DFT results

1. orthorhombic ordered Sn0.5Ge0.25Si0.25O2 in No. 65, -1.2% [001] uniaxial strain: DFT (PBEsol) largest Ge–ligand distance in the first coordination shell 1.949 Å, mean ε_trans 0.397 %
2. W2GeSi3 in Cm, -2.4% biaxial strain in the (001) plane: DFT (PBE) largest Ge–ligand distance in the first coordination shell 2.685 Å, relative change in the (001) interplanar spacing 1.274 %
3. Ge4SSe2Te in Pm, +4.5% uniaxial strain along [010]: rev-vdW-DF2 largest Ge–ligand distance in the first coordination shell 2.790 Å, mean ε_trans -1.672 %
4. orthorhombic ordered Ta0.5Nb0.5HfGe2 in No. 47, (001) in-plane biaxial strain of +2.4%: DFT (PBEsol) largest Ge–ligand distance in the first coordination shell 3.128 Å, relative change in the (001) interplanar spacing -2.301 %
5. monoclinic ordered Sn0.25Ge0.5Si0.25O2 in No. 5, (100) in-plane biaxial strain of -1.5%: DFT (PBEsol) largest Ge–ligand distance in the first coordination shell 1.759 Å, relative change in the (100) interplanar spacing 0.724 %
6. monoclinic GeSi2O6 in No. 5, +2% [001] uniaxial strain: DFT (PBEsol) largest Ge–ligand distance in the first coordination shell 1.746 Å, mean ε_trans -0.379 %
7. rhombohedral Ge2Ga2Te5 in No. 160: rev-vdW-DF2 (remark: doubtful: the result may have an error that comes from the set-up or the analysis) largest Ge–ligand distance in the first coordination shell 3.115 Å
8. monoclinic ordered Sn0.5Ge0.5Te in No. 6, (001) in-plane biaxial strain of +1%: DFT (PBE) largest Ge–ligand distance in the first coordination shell 2.887 Å, relative change in the (001) interplanar spacing -0.107 %
9. FeGe2 in Fmmm, -2% biaxial strain in the (001) plane: DFT (PBEsol) largest Ge–ligand distance in the first coordination shell 3.052 Å, relative change in the (001) interplanar spacing 1.181 %
10. orthorhombic ordered Ge0.375Si0.625 in No. 35: DFT (PBE) largest Ge–ligand distance in the first coordination shell 2.464 Å
11. orthorhombic ordered Sn0.5Ge0.5O2 in No. 65, +1.5% [100] uniaxial strain: DFT (PBE) largest Ge–ligand distance in the first coordination shell 1.956 Å, mean ε_trans -0.228 %
12. monoclinic ordered Sn0.5Si1.5GeC in No. 8, (010) in-plane biaxial strain of +1%: DFT (PBE) largest Ge–ligand distance in the first coordination shell 3.048 Å, relative change in the (010) interplanar spacing -0.298 %
13. monoclinic ordered Ge1.5Si1.5N4 in No. 6, (100) in-plane biaxial strain of -1.5%: DFT (PBE) largest Ge–ligand distance in the first coordination shell 1.860 Å, relative change in the (100) interplanar spacing 1.146 %
14. monoclinic Ge2SiN4 in No. 11, +1% [001] uniaxial strain: DFT (PBE) largest Ge–ligand distance in the first coordination shell 1.876 Å, mean ε_trans -0.277 %
15. orthorhombic Ta2Si2CGe3 in No. 35, external pressure of 4 GPa: DFT-LDA largest Ge–ligand distance in the first coordination shell 2.930 Å, change in cell volume -5.008 %
16. monoclinic CoNiGeSi in No. 4, (100) in-plane biaxial strain of -0.5%: DFT (PBE) largest Ge–ligand distance in the first coordination shell 2.890 Å, relative change in the (100) interplanar spacing 0.509 %